Simulation summary

Compound	Symmetry	System	Functional	ΔE (RPBE) relative to the lower-lying structure in the trial report [meV per atom]
BaSi2 (barium silicide)	P6/mmm, no. 191	compare: structure	RPBE against the same structure	68
AlAsO4 (aluminum orthoarsenate)	I41md, no. 109	compare: structure	RPBE against the same structure	152
PbCl2-type calcium difluoride	-	compare: structure	RPBE against the same structure	60
NiAs-type rhodium monotelluride	-	compare: structure	RPBE against the same structure	56
Y2Pd6B	P4/mmm, no. 123	compare: structure	RPBE against the same structure	41
AgReO4 (silver(I) perrhenate)	P3121, no. 152	compare: structure	RPBE against the same structure	-52
KTl2	Fd-3m, no. 227	compare: structure	RPBE against the same structure	31
NiIrZn2	Fm-3m, no. 225	compare: structure	RPBE against the same structure	12